compound	symmetry	system	theory	remark	electron affinity [eV]	expt.
ordered Hf₀.₅Ti₀.₅O₂	P-42₁m	(100) surface, 7.1 Å thick film	AM05	-	4.79	-
CdZn₂SeTe₂	P3m1	(11-20) surface, 6.4 Å thick film	hybrid DFT (HSE06)	-	3.42	-
GeSi₂N₄	P2₁/m	(100) surface, 13.5 Å thick film	DFT (PBEsol)	-	5.69	-
Mg2Si	Fm-3m	(110) surface, 6.7 Å film	hybrid DFT (HSE06)	-	3.97	-
AlBN₂	R3m	(11-20) surface, 8.5 Å thick film	PW91	-	2.64	-
GaS	P-6m2	nanosheet, N = 4 layers	DFT (LDA)	doubtful: the cell may not be fully relaxed	4.02	-
greenockite (CdS)	-	(10-10) surface, 10.9 Å thick film	PBE0@PBE	-	4.01	CdS (P63mc): electron affinity 4.5 eV (approximate value)
HfWO₄	P-1	(100) surface, 5.0 Å thick film	DFT (r2SCAN)	-	2.94	-
Hf₂ZrS₅Se	Cm	nanosheet, N = 2 layers	HSE06@PBE	-	4.83	-
ZnWO₄	-	thin film exposing the (001) face, ~7 Å thick, outermost O replaced by Se	DFT (PBE)	-	4.40	-
BN	-	nanosheet	optB86b-vdW	-	1.75	-
InAs	-	thin film exposing the (110) face, ~9 Å thick, outermost As replaced by Sb	HSE06@PBE	-	3.55	-